Relaxed structures from a DFT study of Si on Al's site next to interstitial O in Al2O3 (R-3c)

They can include metastable forms, forms that only their symmetry keeps from distorting, and reference structures, such as a clean host or a free molecule. Many lattices were held, and may come from another functional. Learned potentials proposed many of the starting structures, and made any amorphous part.

A supercell with the defect (31 Al, 49 O and 1 Si atoms, charge +1), relaxed in r2SCAN:
81
Lattice="4.7596 8.2438 0 9.5191 0 0 4.7596 -2.7479 -8.6642" pbc="T T T"
Al 9.512 -0.022 -8.444
Al 14.297 -0.009 -8.438
Al 11.892 4.124 -8.376
Al 16.658 4.119 -8.41
O 5.686 -1.369 -7.592
O 10.455 -1.361 -7.565
O 7.864 -0.113 -7.608
O 12.641 -0.117 -7.581
O 10.228 1.479 -7.598
O 14.981 1.479 -7.557
O 8.05 2.741 -7.593
O 12.816 2.74 -7.553
O 10.236 3.989 -7.557
O 15.01 4.011 -7.566
O 12.637 5.616 -7.573
O 17.394 5.612 -7.579
Al 7.132 1.372 -6.752
Al 11.882 1.356 -6.838
Al 9.525 5.504 -6.745
Al 14.289 5.507 -6.734
Al 7.155 -1.363 -6.29
Al 11.913 -1.367 -6.252
Al 9.468 2.768 -6.283
Al 14.268 2.77 -6.242
O 4.048 -1.475 -5.431
O 8.799 -1.465 -5.415
O 6.431 0.123 -5.437
O 11.166 0.205 -5.407
O 8.573 1.386 -5.447
O 6.391 2.639 -5.409
O 11.169 2.696 -5.442
O 8.781 4.243 -5.409
O 13.554 4.265 -5.425
O 10.975 5.524 -5.44
O 15.746 5.525 -5.397
O 13.272 1.388 -5.323
Al 4.837 -0.006 -4.609
Al 9.486 0.026 -4.578
Al 7.13 4.126 -4.565
Al 11.915 4.246 -4.577
Si 11.748 1.6 -4.261
Al 7.142 1.392 -4.092
Al 9.506 5.505 -4.088
Al 14.3 5.52 -4.089
O 10.173 1.451 -3.427
O 12.571 2.91 -3.362
O 5.48 1.244 -3.258
O 5.659 4.118 -3.251
O 10.34 6.946 -3.262
O 3.603 -0.365 -3.232
O 8.084 0.023 -3.242
O 7.839 2.867 -3.244
O 10.438 4.165 -3.249
O 7.855 5.353 -3.23
O 12.653 5.399 -3.249
O 15.013 7.019 -3.236
O 2.578 0.581 -3.013
Al 4.734 2.727 -2.432
Al 9.491 2.801 -2.414
Al 11.943 6.862 -2.404
Al 7.103 6.784 -2.329
Al 4.85 -0.054 -1.855
Al 9.511 -0.02 -1.893
Al 7.121 4.087 -1.925
Al 11.873 4.137 -1.928
O 6.457 -0.122 -1.062
O 4.045 1.45 -1.1
O 8.805 1.486 -1.101
O 6.211 2.726 -1.081
O 10.98 2.736 -1.114
O 4.014 3.979 -1.117
O 8.785 4.002 -1.072
O 6.403 5.568 -1.065
O 11.17 5.605 -1.066
O 13.359 6.849 -1.082
O 1.601 -0.17 -0.998
O 8.595 6.853 -1.025
Al 2.379 1.354 -0.265
Al 4.746 5.47 -0.252
Al 7.159 1.374 -0.234
Al 9.521 5.485 -0.221

A supercell with the defect (31 Al, 49 O and 1 Si atoms, charge +1), relaxed in HSE06:
81
Lattice="4.7596 8.2438 0 9.5191 0 0 4.7596 -2.7479 -8.6642" pbc="T T T"
Al 9.512 -0.024 -8.442
Al 14.298 -0.011 -8.439
Al 11.893 4.124 -8.372
Al 16.658 4.118 -8.409
O 5.687 -1.371 -7.594
O 10.456 -1.361 -7.563
O 7.863 -0.113 -7.607
O 12.641 -0.118 -7.581
O 10.227 1.479 -7.598
O 14.981 1.479 -7.558
O 8.051 2.741 -7.593
O 12.816 2.739 -7.553
O 10.236 3.99 -7.558
O 15.01 4.011 -7.566
O 12.638 5.616 -7.574
O 17.394 5.612 -7.579
Al 7.131 1.372 -6.753
Al 11.882 1.356 -6.84
Al 9.525 5.505 -6.745
Al 14.29 5.507 -6.735
Al 7.155 -1.362 -6.289
Al 11.913 -1.367 -6.251
Al 9.467 2.769 -6.282
Al 14.266 2.77 -6.24
O 4.046 -1.474 -5.427
O 8.8 -1.464 -5.414
O 6.428 0.123 -5.436
O 11.168 0.211 -5.404
O 8.57 1.387 -5.449
O 6.39 2.639 -5.409
O 11.17 2.698 -5.443
O 8.781 4.244 -5.409
O 13.555 4.268 -5.426
O 10.974 5.527 -5.439
O 15.747 5.526 -5.396
O 13.268 1.391 -5.322
Al 4.833 -0.006 -4.606
Al 9.487 0.03 -4.579
Al 7.13 4.125 -4.566
Al 11.916 4.249 -4.578
Si 11.745 1.604 -4.264
Al 7.14 1.391 -4.091
Al 9.506 5.506 -4.085
Al 14.301 5.522 -4.088
O 10.174 1.457 -3.436
O 12.566 2.916 -3.366
O 5.476 1.243 -3.258
O 5.658 4.118 -3.251
O 10.335 6.95 -3.257
O 3.579 -0.355 -3.228
O 8.086 0.024 -3.242
O 7.837 2.866 -3.244
O 10.437 4.169 -3.248
O 7.855 5.35 -3.229
O 12.653 5.402 -3.25
O 15.018 7.021 -3.234
O 2.601 0.599 -3.016
Al 4.731 2.726 -2.434
Al 9.492 2.799 -2.419
Al 11.942 6.863 -2.406
Al 7.102 6.769 -2.323
Al 4.849 -0.059 -1.856
Al 9.514 -0.022 -1.892
Al 7.121 4.081 -1.923
Al 11.872 4.138 -1.928
O 6.457 -0.123 -1.062
O 4.048 1.449 -1.098
O 8.807 1.484 -1.102
O 6.211 2.723 -1.08
O 10.98 2.735 -1.115
O 4.013 3.977 -1.118
O 8.785 3.998 -1.072
O 6.403 5.563 -1.064
O 11.171 5.605 -1.065
O 13.36 6.849 -1.082
O 1.607 -0.173 -1.003
O 8.596 6.847 -1.025
Al 2.381 1.353 -0.269
Al 4.745 5.468 -0.252
Al 7.16 1.373 -0.235
Al 9.523 5.482 -0.222

A supercell with the defect (31 Al, 49 O and 1 Si atoms, charge +1), relaxed in PBEsol:
81
Lattice="4.7596 8.2438 0 9.5191 0 0 4.7596 -2.7479 -8.6642" pbc="T T T"
Al 9.511 -0.022 -8.442
Al 14.298 -0.008 -8.436
Al 11.891 4.123 -8.373
Al 16.66 4.12 -8.408
O 5.688 -1.369 -7.592
O 10.456 -1.359 -7.565
O 7.862 -0.113 -7.609
O 12.642 -0.117 -7.581
O 10.225 1.48 -7.597
O 14.979 1.481 -7.556
O 8.051 2.741 -7.594
O 12.819 2.742 -7.553
O 10.234 3.987 -7.556
O 15.01 4.01 -7.567
O 12.637 5.617 -7.575
O 17.392 5.615 -7.579
Al 7.132 1.372 -6.755
Al 11.881 1.358 -6.841
Al 9.525 5.504 -6.748
Al 14.29 5.507 -6.737
Al 7.155 -1.364 -6.29
Al 9.468 2.768 -6.28
Al 11.913 -1.366 -6.249
Al 14.268 2.768 -6.239
O 4.049 -1.474 -5.431
O 8.798 -1.47 -5.416
O 6.435 0.124 -5.439
O 11.167 0.205 -5.406
O 8.575 1.385 -5.446
O 6.394 2.637 -5.41
O 11.171 2.697 -5.446
O 8.782 4.245 -5.409
O 13.554 4.265 -5.424
O 10.972 5.526 -5.44
O 15.745 5.525 -5.397
O 13.271 1.387 -5.323
Al 4.839 -0.004 -4.614
Al 9.485 0.021 -4.581
Al 7.13 4.126 -4.567
Al 11.912 4.245 -4.58
Si 11.749 1.595 -4.26
Al 7.144 1.392 -4.09
Al 9.504 5.507 -4.086
Al 14.299 5.517 -4.087
O 10.171 1.445 -3.422
O 12.572 2.906 -3.361
O 5.482 1.243 -3.258
O 5.66 4.117 -3.251
O 10.44 4.164 -3.251
O 10.34 6.949 -3.264
O 3.609 -0.365 -3.234
O 8.085 0.023 -3.242
O 7.84 2.869 -3.244
O 7.853 5.353 -3.229
O 12.652 5.395 -3.247
O 15.01 7.018 -3.238
O 2.57 0.569 -3.004
Al 4.734 2.725 -2.435
Al 9.491 2.803 -2.414
Al 11.944 6.862 -2.405
Al 7.1 6.786 -2.33
Al 4.852 -0.054 -1.853
Al 9.513 -0.013 -1.896
Al 7.121 4.088 -1.922
Al 11.875 4.137 -1.927
O 6.461 -0.122 -1.062
O 4.046 1.451 -1.102
O 8.805 1.491 -1.101
O 6.21 2.726 -1.081
O 10.979 2.737 -1.115
O 4.015 3.978 -1.117
O 8.785 4.003 -1.071
O 6.405 5.568 -1.061
O 11.17 5.608 -1.067
O 13.359 6.852 -1.082
O 1.596 -0.174 -0.992
O 8.592 6.856 -1.025
Al 2.379 1.353 -0.27
Al 4.745 5.471 -0.254
Al 7.159 1.377 -0.235
Al 9.521 5.487 -0.224

A supercell with the defect (31 Al, 49 O and 1 Si atoms, charge +1), relaxed in RPBE:
81
Lattice="4.7596 8.2438 0 9.5191 0 0 4.7596 -2.7479 -8.6642" pbc="T T T"
Al 9.512 -0.023 -8.442
Al 14.299 -0.009 -8.436
Al 11.891 4.123 -8.372
Al 16.659 4.12 -8.409
O 5.684 -1.369 -7.592
O 10.453 -1.359 -7.563
O 7.864 -0.11 -7.609
O 12.644 -0.114 -7.58
O 10.227 1.476 -7.595
O 14.981 1.477 -7.556
O 8.047 2.741 -7.594
O 12.815 2.742 -7.553
O 10.236 3.99 -7.556
O 15.013 4.014 -7.567
O 12.64 5.613 -7.575
O 17.395 5.61 -7.579
Al 7.132 1.372 -6.755
Al 11.882 1.357 -6.841
Al 9.525 5.504 -6.748
Al 14.29 5.507 -6.737
Al 7.155 -1.364 -6.29
Al 9.467 2.767 -6.28
Al 11.913 -1.366 -6.249
Al 14.268 2.768 -6.239
O 4.047 -1.472 -5.433
O 8.797 -1.465 -5.416
O 6.433 0.12 -5.439
O 11.167 0.201 -5.404
O 8.577 1.384 -5.448
O 6.391 2.64 -5.409
O 11.17 2.702 -5.447
O 8.78 4.241 -5.409
O 13.553 4.262 -5.425
O 10.976 5.525 -5.441
O 15.75 5.526 -5.396
O 13.276 1.388 -5.325
Al 4.838 -0.004 -4.616
Al 9.485 0.022 -4.581
Al 7.13 4.125 -4.567
Al 11.914 4.247 -4.579
Si 11.749 1.598 -4.262
Al 7.142 1.391 -4.09
Al 9.504 5.507 -4.087
Al 14.301 5.518 -4.087
O 10.167 1.452 -3.426
O 12.577 2.908 -3.361
O 5.481 1.246 -3.258
O 5.656 4.117 -3.251
O 10.343 6.945 -3.265
O 3.599 -0.371 -3.24
O 8.081 0.023 -3.242
O 7.84 2.864 -3.243
O 10.436 4.166 -3.25
O 7.856 5.354 -3.229
O 12.656 5.4 -3.247
O 15.014 7.016 -3.238
O 2.572 0.585 -2.996
Al 4.733 2.726 -2.434
Al 9.49 2.804 -2.413
Al 11.944 6.863 -2.404
Al 7.099 6.782 -2.328
Al 4.851 -0.055 -1.856
Al 9.512 -0.014 -1.896
Al 7.12 4.086 -1.923
Al 11.875 4.138 -1.926
O 6.458 -0.118 -1.063
O 4.047 1.448 -1.098
O 8.803 1.487 -1.102
O 6.214 2.725 -1.08
O 10.983 2.735 -1.115
O 4.013 3.982 -1.116
O 8.783 4.006 -1.071
O 6.403 5.563 -1.061
O 11.168 5.604 -1.066
O 13.363 6.851 -1.082
O 1.593 -0.171 -0.99
O 8.596 6.855 -1.026
Al 2.38 1.353 -0.269
Al 4.744 5.471 -0.253
Al 7.159 1.376 -0.235
Al 9.522 5.486 -0.224
